Sb-for-Si substitution in layer 1 of a-Ni0.50Si0.50/Si interface sample 4 (site 4, NN: 2 Ni + 2 Si) by a tunnelling model on r2SCAN (VASP, relaxed) => log10 of the specific contact resistivity in Ω·cm² -9.07
O2 on O/V(110) (3/8 ML O*, adjacent to the pair) by HSE06 (VASP) => O2 dissociation barrier 0.075 eV, O2 dissociative adsorption energy E_ads -8.77 eV, work function of the surface before the arrival of O2 4.90 eV
a Σ11(332) grain boundary in Cu with S in hole 1 by PET-MAD (a learned potential) => segregation energy per defect 0.146 eV, GB energy 0.847 J/m2, grain boundary expansion 0.657 Å
Sb substituting for Si in atomic plane 4 of the interface between amorphous Ti0.33(Si,Ge)0.67 and Si0.5Ge0.5 (site 1, coordinated by 1 Ge and 3 Si, sample 4) by a tunnelling model on r2SCAN (VASP, relaxed, force limit: 0.015, k points: 4, spin orbit: False) => log10 of the specific contact resistivity in Ω·cm² -9.48
Σ13(134) CSL boundary in Rh with solute F placed interstitially at site no. 2 by PET-MAD (a learned potential) => segregation energy per defect -2.01 eV, GB energy 0.547 J/m2, grain boundary expansion 0.530 Å
B for Si in plane 4 (site 1, with 4 Si as neighbours) at a contact of amorphous Ti0.50Si0.50 on Si, sample 26 by a tunnelling model on r2SCAN (VASP, relaxed, k points: 4) => log10 of the specific contact resistivity in Ω·cm² -9.20
a-Zr0.50Si0.50/Si contact sample 2 with interstitial Sb in the film (site 2, neighbors: 4 Zr, 5 Si) by a tunnelling model on r2SCAN (VASP, relaxed) => log10 of the specific contact resistivity in Ω·cm² -9.14
a Σ17(410) grain boundary in Mo with C in hole 1 by DFT (r2SCAN) => segregation energy per defect -2.36 eV, grain boundary expansion 0.305 Å, specific resistance AR 0.7987 fΩ m²
O on Hf(0001) by r2SCAN (our DFT code, free layers: 2, layers: 6, spin orbit: False, vacuum ang: 18) => ΔE_ads(O, θ = 1/4 ML) -6.47 eV, adsorption energy E_ads of the O added between 1/4 and 1/2 ML -6.25 eV, differential O adsorption energy from 1/2 to 1 ML -5.53 eV, wavenumber of the perpendicular mode of adsorbed O at 1/4 ML 450 cm⁻¹
a-Ti0.50Si0.50/Si (contact sample 14, dopant: Sb_Si, plane 3, site 4, NN: 4 Si) by a tunnelling model on HSE06 (our DFT code, unrelaxed) => log10 of the specific contact resistivity in Ω·cm² -9.44
O on Rh(111) exposed to 30 L O2 at 300 K by kinetic Monte Carlo on the mean of r2SCAN and BEEF-vdW => oxygen coverage θO 0.36 ML
S jump across Si(II)-O-Si(IV) bridge no. 29 (bond angle 171°) in model A of the SiO2/Si(001) interface by HSE06 (CP2K, on relaxed structures) => ΔEf referenced to the same atom in the Si crystal 1.39 eV, migration energy 0.659 eV
a-Ti0.50Si0.50/Si (contact sample 14, dopant: As_Si, plane 3, site 1, NN: 4 Si) by r2SCAN (VASP, relaxed) => energy of segregation from the bulk -0.318 eV, ΔΦBn -0.123 eV, volume change on adding the dopant 6.26 Å^3
Si hopping along Si⁰-Si²⁺-O at a Si(001)/SiO2 interface, model B (entry 46: Si-Si 2.34 Å, Si-O-Si 150°) at +1.4% strain by HSE06 (CP2K, on relaxed structures) => ΔEf referenced to the same atom in the Si crystal 4.47 eV, total-energy change for the migration step -0.848 eV
S for Si in plane 3 (site 3, with 4 Si as neighbours) at a contact of amorphous Hf0.50Si0.50 on Si, sample 4 by DFT (r2SCAN) => volume change on adding the dopant 4.62 Å^3, residual energy following removal of the dopant impurity 0.00033 eV, absolute residual volume change after dopant removal 0.17 Å^3
O-covered Ir(111) under a strain of +3% by r2SCAN (our DFT code, four layers) => ΔE_ads(O, θ = 1/4 ML) -2.09 eV, adsorption energy E_ads of the O added between 1/4 and 1/2 ML -1.57 eV, differential O adsorption energy from 1/2 to 1 ML -1.01 eV, ΔWF at 1/4 ML coverage 0.014 eV
Σ13(320) molybdenum grain boundary with sulfur replacing the host atom at the large-volume site by PET-MAD (a learned potential) => segregation energy per defect -1.49 eV, grain boundary expansion 0.596 Å
O* on the Co(0001)-supported Ni monolayer by PET-MAD (a learned potential) => ΔE_ads(O, θ = 1/4 ML) -3.44 eV, differential O adsorption energy from 1/2 to 1 ML -0.591 eV, wavenumber of the perpendicular mode of adsorbed O at 1/4 ML 552 cm⁻¹
O-covered Re monolayer on Re/Al(111) by the mean of r2SCAN and BEEF-vdW => ΔE_ads(O, θ = 1/4 ML) -3.64 eV, adsorption energy E_ads of the O added between 1/4 and 1/2 ML -3.64 eV, differential O adsorption energy from 1/2 to 1 ML -3.12 eV, ΔWF at 1/4 ML coverage -0.06 eV, energy cost of switching the first and second atomic layers with O on the surface 0.00 eV per atom
Ne hopping along O-Si⁴⁺-O at a Si(111)/SiO2 interface, model E (around 1: Si-O-Si 121° and 128°) at -1.5% strain by PET-MAD (a learned potential) => ΔEf referenced to the same atom in the Si crystal -2.41 eV, migration energy 0.589 eV
Cs jump along Al–O–Si(IV) (substitutional Al at one Si(IV) site) in amorphous SiO2 model A (across 1: Si–O–Si = 119°) by hybrid DFT (HSE06) => ΔEf referenced to the same atom in the Si crystal -11.3 eV, total-energy change for the migration step -0.168 eV
O* on the Ir(111)-supported Pt monolayer by r2SCAN (VASP, four layers) => ΔE_ads(O, θ = 1/4 ML) -0.726 eV, adsorption energy E_ads of the O added between 1/4 and 1/2 ML -0.178 eV, ΔWF at 1/4 ML coverage 0.36 eV, wavenumber of the perpendicular mode of adsorbed O at 1/4 ML 466 cm⁻¹
a-Co0.50Si0.50/Si (contact sample 2, dopant: Se_Si, plane 2, site 1, NN: 4 Si) by HSE06 with spin–orbit coupling => energy of segregation from the bulk -1.68 eV, ΔΦBn -0.796 eV
Ga substituting for Si in atomic plane 4 of the interface between amorphous Ti0.50(Si,Ge)0.50 and Si0.5Ge0.5 (site 1, coordinated by 2 Ge and 2 Si, sample 14) by HSE06 with spin–orbit coupling => energy of segregation from the bulk -0.427 eV, ΔΦBn 0.740 eV
B atom diffusing along Si⁰–Si²⁺–O at the interface of SiO2 with (001)-oriented Si (model A, entry no. 55, Si–Si length 2.37 Å, Si–O–Si angle 148°) by PET-MAD (a learned potential) => ΔEf referenced to the same atom in the Si crystal 3.71 eV, total-energy change for the migration step -2.49 eV
O on W(110) exposed to 4 L O2 at 200 K by kinetic Monte Carlo on PET-MAD (a learned potential) => oxygen coverage θO 0.67 ML
a-Mo0.33Si0.67/Si (contact sample 1, dopant: In_Si, plane 2, site 1, NN: 4 Si) by r2SCAN (VASP, relaxed) => energy of segregation from the bulk -0.696 eV, ΔΦBn 0.208 eV, volume change on adding the dopant 7.15 Å^3
a-Co0.50Si0.50/Si (contact sample 1, dopant: Al_Si, plane 4, site 1, NN: 4 Si) by DFT (r2SCAN) => volume change on adding the dopant 1.92 Å^3, residual energy following removal of the dopant impurity 0.00028 eV, absolute residual volume change after dopant removal 0.025 Å^3
O jump along the O–Si(4+)–O linkage around site 12 (∠Si–O–Si = 136° and 139°) in Si(001)–SiO2 interface model A by PET-MAD (a learned potential) => total-energy change for the migration step 0.580 eV, migration energy 0.909 eV
pathway for SnHF insertion into the H3Si-PH2 bond by MP2 (PySCF) => complex binding energy 62.30 kJ mol⁻¹, barrier to insertion 90.91 kJ mol⁻¹
In substituting for Ge in plane 3 at the interface of amorphous Ti0.33(Si,Ge)0.67 on Si0.5Ge0.5 (site 4, with 1 Ti, 1 Ge and 3 Si neighbors, sample 4) by HSE06 with spin–orbit coupling => energy of segregation from the bulk -0.758 eV, ΔΦBn 0.469 eV
a Σ19(116) grain boundary in Rh with H in hole 1 and S in hole 3 and H for its roomy atom and P for its tight atom by r2SCAN (our DFT code, on a learned potential's structure, mesh ang: 45) => segregation energy per defect -0.655 eV, GB energy 0.536 J/m2